Q: What does ωB97X give for RbAgTe (space group P-6m2) (on the lattice of CsAgTe)?
A: The calculated direct gap Eg,dir is 5.055 eV.

Task: estimate the r2SCAN result for monoclinic Ga6SbAs5 (space group Cm).
Answer: a 7.042 Å, lattice parameter b 12.20 Å, cell parameter along the c axis 7.106 Å, ρ 5.269 g/cm³, mean nearest-neighbor separation 2.472 Å and lattice angle β of the conventional cell 109.2 degrees

Q: What does HSE06 give for tetragonal MgGa2PbN4 (space group I-42m)?
A: The calculated direct gap Eg,dir is 1.599 eV.

Q: What does PBEsol give for orthorhombic BaIn2Se2Te2 (space group Cccm)?
A: The formation energy per atom is -0.86 eV/atom.

Task: estimate the PBEsol result for trigonal Au2Cd3 (space group P-3m1).
Answer: B0 93 GPa

Task: estimate the TASK result for orthorhombic CsIn2 (space group Imma).
Answer: D(E) averaged from about 0.2 eV below to about 0.2 eV above EF 0.692 states/eV per atom

Q: What does r²SCAN+D3(BJ)-ATM give for Zn2PBr (space group I-42d) (-1.5% uniaxial strain along [001])?
A: The energy relative to the unstrained structure is 0.721 meV per atom and the uniaxial tensile stress (negative in compression) is -0.653 GPa.

Task: estimate the PET-OMat-S (machine-learned potential) result for monoclinic Ni5PtB6 (space group Cm).
Answer: formation energy per atom -0.08 eV/atom

Task: estimate the r2SCAN result for hexagonal Zn3STe2 (space group P6_3mc) (remark: without LO-TO splitting).
Answer: highest optical phonon frequency at Γ 323 1/cm

Task: estimate the MVS result for orthorhombic Ti4Co3Cu (space group Pmmm) (+3% shear strain between [100] and [010]).
Answer: D(E) averaged from about 0.2 eV below to about 0.2 eV above EF 0.677 states/eV per atom, spin polarization near the Fermi level 55.64 % and largest atomic spin magnetic moment 1.405 μB

Task: estimate the PET-OMat-S (machine-learned potential) result for In4AlN5 (space group R3m) (-4.5% uniaxial strain along [1-100], other dimensions held) (remark: without LO-TO splitting).
Answer: highest optical phonon frequency at Γ 751 1/cm

Q: What does MACE-MPA-0 (machine-learned potential) give for CsK2Br3 (space group Immm)?
A: The cell volume per atom is 42.0 Å^3/atom.